DFT results

r2SCAN+rVV10 predicts that the (11-20) surface of Mg2Al2Se4S [P3m1] has a surface formation energy of 0.67 J/m².
r2SCAN predicts that the (10-10) Ti3FeS6 surface [P-31c] has a surface formation energy of 0.57 J/m².
r2SCAN+rVV10 predicts that the (03-1) SnIn5Sb3Te surface [P1] has a surface formation energy of 0.53 J/m².
r2SCAN+rVV10 predicts that the (0001) surface of ZnScGaO4 [R3m] has a surface formation energy of 1.89 J/m².